Calculated properties

crystal & space group & system & functional & result \\
\hline
Ti2Hf2CN3 & Pmm2, No. 25 & sheared by +3.6% between the [010] and [001] axes & GGA-PBE & average nearest-neighbor distance ⟨dNN⟩ 2.185 angstrom; minimum first-shell coordination distance d_min of N 2.134 angstrom; longest center-to-vertex distance in the N coordination polyhedron 2.292 angstrom \\
SnZrSr2O6 & Fm-3m, No. 225 & - & rigid-ion Morse (force field) & relative energy E_rel (reference: P4/mbm structure) 7.95 meV atom⁻¹ \\